Simulation summary

Crystal & Space group & System & Method & Remark & Result \\
\hline
ZrTiTa2Si8 & Amm2 & neutral Zr-on-Ta antisite, 36-atom cell & r²SCAN+SOC & - & mean density of states in a window of roughly ±0.4 eV centred on E$_{F}$ 0.370 states/eV per atom \\
SrPtZn & No. 129 & neutral Pt monovacancy (V$_\text{Pt}$), 24-atom cell & v2-sregTM & - & mean density of states in a window of roughly ±0.4 eV centred on E$_{F}$ 0.454 states/eV per atom \\
C15 TaV$_{2}$ & No. 227 & Ta-site Zr (Zr$_\text{Ta}$), 1 in 8 & r²SCAN & - & mean density of states in a window of roughly ±0.4 eV centred on E$_{F}$ 1.404 states/eV per atom \\
PdZn$_{7}$ & No. 225 & neutral O interstitial (O$_\text{i}$), 32-atom cell & vdW-DF2 & - & mean density of states in a window of roughly ±0.4 eV centred on E$_{F}$ 0.268 states/eV per atom \\
TaRu$_{6}$Al$_{5}$ & No. 12 & Ru-site Ni (Ni$_\text{Ru}$) (next to 7 Al, 6 Ru and 1 Ta), 1 in 18 & BEEF-vdW & - & mean density of states in a window of roughly ±0.4 eV centred on E$_{F}$ 0.591 states/eV per atom \\
TaMn$_{2}$S$_{6}$ & No. 12 & - & rVV10 & - & mean density of states in a window of roughly ±0.4 eV centred on E$_{F}$ 0.412 states/eV per atom; spin polarization near the Fermi level -65.20 %; maximum site-projected spin moment 2.531 μ_B \\
YAuBi$_{2}$ & No. 12 & Au-site In (In$_\text{Au}$), 1 in 8 & r²SCAN & - & mean density of states in a window of roughly ±0.4 eV centred on E$_{F}$ 0.344 states/eV per atom \\
BaSrSnBiO$_{6}$ & No. 216 & - & OFR2 & - & mean density of states in a window of roughly ±0.4 eV centred on E$_{F}$ 0.105 states/eV per atom \\
WAl$_{5}$ & No. 182 & - & GGA-PBEsol & - & mean density of states in a window of roughly ±0.4 eV centred on E$_{F}$ 0.199 states/eV per atom \\
SrRhGa$_{3}$ & No. 107 & neutral Ga monovacancy (V$_\text{Ga}$) (5-fold site), 25-atom cell & r²SCAN & - & mean density of states in a window of roughly ±0.4 eV centred on E$_{F}$ 0.505 states/eV per atom \\
Pd$_{7}$Au & No. 225 & Pd-site Li (Li$_\text{Pd}$) (next to 2 Au and 10 Pd), 1 in 28 & HSE & - & mean density of states in a window of roughly ±0.4 eV centred on E$_{F}$ 1.003 states/eV per atom \\
PtPd$_{4}$Se$_{8}$ & No. 166 & Pd-site Mo (Mo$_\text{Pd}$) (site 1 of 2), 25% Mo & GGA-PBEsol & - & mean density of states in a window of roughly ±0.4 eV centred on E$_{F}$ 0.548 states/eV per atom \\
TlSe-type InGaSe2 & I4/mcm & Hg substituting for Ga, 1 in 8 & MN12-SX & - & mean density of states in a window of roughly ±0.4 eV centred on E$_{F}$ 0.166 states/eV per atom \\
molybdenum mononitride & No. 194 & Mo-site Gd (Gd$_\text{Mo}$) (site 1 of 2), 1 in 16 & TM & - & mean density of states in a window of roughly ±0.4 eV centred on E$_{F}$ 0.390 states/eV per atom; spin polarization near the Fermi level -0.38 %; net spin magnetic moment per cell 6.425 μ_B; maximum site-projected spin moment 6.633 μ_B \\
Hf3Te2 & I4/mmm & In substituting for Hf (10-fold site), 1 in 15 & DFT-LDA & - & mean density of states in a window of roughly ±0.4 eV centred on E$_{F}$ 0.558 states/eV per atom \\
LaNiAl & P21/c & - & r²SCAN & - & mean density of states in a window of roughly ±0.4 eV centred on E$_{F}$ 0.520 states/eV per atom \\
VIr$_{5}$ & No. 38 & - & vdW-DF-C09 & - & mean density of states in a window of roughly ±0.4 eV centred on E$_{F}$ 0.883 states/eV per atom \\
Zr$_{4}$FeCu$_{3}$ & No. 123 & neutral Cu monovacancy (V$_\text{Cu}$) (site 1 of 2), 32-atom cell & TM & doubtful: the cells may be in different spin or electronic states, so their differences needn't come from the stated change & mean density of states in a window of roughly ±0.4 eV centred on E$_{F}$ 1.066 states/eV per atom; spin polarization near the Fermi level 2.46 %; net spin magnetic moment per cell 2.246 μ_B; maximum site-projected spin moment 1.245 μ_B \\
CaPtPdGe$_{2}$ & No. 119 & - & HSE12 & - & mean density of states in a window of roughly ±0.4 eV centred on E$_{F}$ 0.382 states/eV per atom \\
CoPdSi$_{4}$ & No. 166 & neutral Si-on-Co antisite (Si$_\text{Co}$), 24-atom cell & rSCAN & - & mean density of states in a window of roughly ±0.4 eV centred on E$_{F}$ 0.271 states/eV per atom \\
rock-salt hafnium carbide & No. 225 & Hf-site Cd (Cd$_\text{Hf}$), 1 in 16 & HSE & - & mean density of states in a window of roughly ±0.4 eV centred on E$_{F}$ 0.166 states/eV per atom \\
La$_{9}$In$_{3}$N$_{2}$ & No. 164 & N-site C (C$_\text{N}$), 1 in 4 & HSE & - & mean density of states in a window of roughly ±0.4 eV centred on E$_{F}$ 0.600 states/eV per atom \\
Ti$_{3}$Co$_{5}$B$_{2}$ & No. 127 & neutral Ti monovacancy (V$_\text{Ti}$) (8-fold site), 40-atom cell & HSE & - & mean density of states in a window of roughly ±0.4 eV centred on E$_{F}$ 0.299 states/eV per atom \\
Pb$_{2}$CdSnTe$_{4}$ & No. 99 & - & r²SCAN & - & mean density of states in a window of roughly ±0.4 eV centred on E$_{F}$ 0.101 states/eV per atom \\